DFT results

With r²SCAN+rVV10, we obtain for the etch step (*Si)2(*SiCl)Si• + NF3(g) → (*Si)2(*SiCl)SiF + NF2(g) (the dangling bond taking F from NF3) on Si(100)-2×1 with the dangling bond of every dimer atom saturated by one Cl (simulation cell of 1.18 nm²) a μ⊥(TS) − μ⊥(initial surface) per cell, positive toward the vacuum of 0.09 e Å, a Hirshfeld charge on the reacting Si atom at the transition state of 0.06 e, a Hirshfeld charge on the reacting N atom at the transition state of 0.21 e, a Hirshfeld charge on the reacting F atom at the transition state of -0.13 e and a change in supercell dipole along the outward surface normal, from the pre-reaction surface to the post-reaction surface free of gaseous products of -0.07 e Å.